We ran PBEsol on Ta6PdSb [Pm-3] (remark: without LO-TO splitting) and found that its highest-frequency Γ mode without LO–TO splitting is 209 cm-1.
We ran r2SCAN+D3(BJ)+SOC on Ta2GaTiC4 [P2/m, #10] and found that its electronic DOS in a window of about ±0.2 eV centered on the Fermi energy is 0.204 states/eV per atom.
We ran rev-vdW-DF2 on NiScLiSi [F-43m, #216] and found that its effective mass of electrons is 0.91 m_0.
When niobium iron antimonide [F-43m, #216] (-2% biaxial strain in the (001) plane) is calculated with LDA, the theoretical smallest direct gap is 1.167 eV.
When germanium diselenide [I-42d, #122] (+1.5% biaxial strain in the (110) plane) is calculated with MN15, the theoretical smallest direct gap is 4.107 eV. In experiments on unstrained GeSe2 (P21/c), the band gap is 2.5 eV (crystalline).
We ran PBEsol on cobalt distannide [Fm-3m, #225] (+0.5% biaxial strain in the (001) plane) (remark: without LO-TO splitting) and found that its highest-frequency Γ mode without LO–TO splitting is 181 cm-1.
We ran r²SCAN on MgRb2CsCl5 [Immm, #71] and found that its static dielectric constant is 6.0.
When Al2InNSb2 [Cm, #8] is calculated with HISS, the theoretical bandgap is 0.00 eV.
When Zn3S2Te [P6_3mc, #186] is calculated with Stillinger-Weber (force field), the bulk modulus K is 106 GPa.
When AlEuSr2 [P4mm, #99] is calculated with HISS, the bulk modulus K is 17 GPa.
When CdCu2Sr2O2S2 [I4/mmm, #139] is calculated with MACE-MPA-0 (machine-learned potential) (remark: without LO-TO splitting), the highest-frequency Γ mode without LO–TO splitting is 618 cm-1.
We ran MACE-MPA-0 (machine-learned potential) on IrPdCuAl [F-43m] (-0.5% uniaxial strain along [110]) and found that its E_strained − E_unstrained is 0.179 meV per atom and its uniaxial tensile stress (negative in compression) is -0.833 GPa.
When In4Ga3P3As4 [R3m] is calculated with PBEsol (remark: without LO-TO splitting), the highest-frequency Γ mode without LO–TO splitting is 353 cm-1.
We ran PET-OMat-S (machine-learned potential) on SnCdMgSeS2 [Cm, #8] and found that its transverse sound velocity vt of the polycrystalline aggregate is 2.300 km s⁻¹ and its θD from elastic constants is 271.5 K.
We ran GFN1-xTB (tight binding) on CdPb3Se3Te [R3m, #160] and found that its C44 is 34.08 GPa, its VRH Poisson's ratio is 0.349, its isotropic aggregate VP is 3.524 km s⁻¹, its transverse sound velocity vt of the polycrystalline aggregate is 1.699 km s⁻¹ and its θD from elastic constants is 190.3 K.
When Ru3Ni3Zr4Hf2 [I4/mmm, #139] is calculated with SevenNet-l3i5 (machine-learned potential), the volume is 17.1 A^3/atom.